Formula  Space group  Case  Functional  Result
BaGaAsO  P6₃mc  -  r²SCAN  vibrational Helmholtz energy A_vib at 50 K 37 meV/atom; vibrational Helmholtz energy A_vib at 100 K 33 meV/atom; vibrational Helmholtz energy A_vib at 200 K 14 meV/atom; vibrational Helmholtz energy A_vib at 298 K -15 meV/atom; vibrational Helmholtz energy A_vib at 600 K -146 meV/atom; vibrational Helmholtz energy A_vib at 1000 K -377 meV/atom
magnesium cadmium oxide Mg₃CdO₄  Pmn2₁  at a temperature of 600 K  r²SCAN  lattice heat conductivity 9.7 W/(m K); κL (isotopically pure) 9.8 W/(m K); κph with boundary scattering for 100 nm grains 5.8 W/(m K); phonon thermal diffusivity 3.2 mm²/s; constant-volume heat capacity 3.00 MJ/(m³ K); mode-heat-capacity-weighted average anharmonic linewidth as a percentage of frequency 1.8
BaSbO₂Cl  Cmcm  -  r²SCAN  highest polar LO phonon frequency 621 cm⁻¹
magnesium mercury oxide Mg₃HgO₄  Pmn2₁  at a temperature of 300 K  r²SCAN  median mean free path Λ of thermal energy carriers 50 nm; v_median of heat-carrying phonons 2.4 km/s; κ-weighted median phonon relaxation time 36 ps
CaV2O5  Cmcm  -  r²SCAN+U and HSE06  centre of the most intense infrared absorption band 518 cm⁻¹; maximum IR mode intensity 1777 km/mol; total IR intensity 5971 km/mol; highest polar LO phonon frequency 1077 cm⁻¹
KNaNdNbO₅  P4/nmm  -  r²SCAN  average on-site IFC (K) 30 N/m; average on-site IFC (Na) 77 N/m; average on-site IFC (Nd) 193 N/m; average on-site IFC (Nb) 637 N/m; average on-site IFC (O) 193 N/m
HoAsS  Pnma  -  r²SCAN  √⟨u²⟩ per Cartesian component for Ho at 298 K 0.073 angstrom; √⟨u²⟩ per Cartesian component for As at 298 K 0.077 angstrom; √⟨u²⟩ per Cartesian component for S at 298 K 0.074 angstrom
alpha-BeI₂  Ibam  holes  r²SCAN+SOC  Seebeck coefficient S at T = 900 K and doping concentration 1e+18 cm⁻³ 716 uV/K; Seebeck coefficient S at T = 900 K and doping concentration 1e+19 cm⁻³ 518 uV/K; Seebeck coefficient S at T = 900 K and doping concentration 1e+20 cm⁻³ 325 uV/K; Seebeck coefficient S at T = 900 K and doping concentration 1e+21 cm⁻³ 156 uV/K